DFT results

Within DFT-r2SCAN, cubic Zr6AuSn [No. 200] is found to have a room-temperature resistivity of 39.6 μΩ-cm.